Calculated properties

According to Boltzmann equation in r²SCAN, chalcopyrite magnesium silicon phosphide has a wave-like tunneling fraction of the lattice thermal conductivity at room temperature from the Boltzmann transport equation with r2SCAN of 1.00 %, a max-to-min anisotropy ratio of the phonon thermal conductivity at room temperature from r²SCAN BTE calculations of 1.02, a minimum over directions of the lattice thermal conductivity κ$_l$ at room temperature from r2SCAN Boltzmann transport of 26.00 W/(m·K), a ⟨Γ/ω⟩ (phonon BTE, r2SCAN, 300 K) of 0.60 % and an average κ$_L$ (r2SCAN, 300 K) of 26.38 W/(m·K).
According to Boltzmann equation in r²SCAN, La3YO6 (R-3) has a wave-like tunneling fraction of the lattice thermal conductivity at room temperature from the Boltzmann transport equation with r2SCAN of 5.74 %, a max-to-min anisotropy ratio of the phonon thermal conductivity at room temperature from r²SCAN BTE calculations of 1.16, a minimum over directions of the lattice thermal conductivity κ$_l$ at room temperature from r2SCAN Boltzmann transport of 6.59 W/(m·K), a ⟨Γ/ω⟩ (phonon BTE, r2SCAN, 300 K) of 2.21 % and an average κ$_L$ (r2SCAN, 300 K) of 7.28 W/(m·K).